Calculations on scandium aluminum nitride (ScAlN₂) in P3m1, #156 with PBE yield a formation energy of -1.44 eV/atom.
Calculations on gallium aluminum arsenide (GaAlAs₂) in Ima2, #46 with LDA (remark: doubtful: it includes the strain energy of another functional's geometry) yield an energy relative to the R3m order of 0.462 meV/atom.
With CHGNet 0.3.0 (machine-learned potential), we obtain for BeTeO₄ in I4̄, #82 (+1.8% [100]/[001] shear strain) an energy relative to the unstrained cell of -0.014 meV/atom and a shear stress of 0.054 GPa.
With PET-MAD-S 1.6 (machine-learned potential), we obtain for Sn₂Ge₂STe₃ in Cm, #8 a formation energy of -0.18 eV/atom.
With PBE, we obtain for In₃AlSb₂P₂ in Amm2, #38 a density of 4.750 g/cm³, a mean distance to the nearest neighbour of 2.595 Å, a lattice constant a of 4.391 Å, a lattice constant b of 8.685 Å, a lattice constant c of 12.41 Å and a mean distance from the Sb site to its 4 nearest neighbours of 2.778 Å.
Calculations on lanthanum lead nitride (La₃PbN) in Pm3̄m, #221 (at 1 GPa) with LDA yield a density of states within about 0.2 eV of the Fermi level of 0.592 states/eV per atom.
Calculations on Pb₅Se₃Te₂ in C2/m, #12 (biaxially strained by -2.4% in the (0001) plane) with GFN1-xTB (tight binding) yield a volume of 27.1 Å³/atom.
Calculations on the W-Ag compound WAg in Cmmm, #65 with PET-MAD-S 1.6 (machine-learned potential) yield a volume of 16.4 Å³/atom.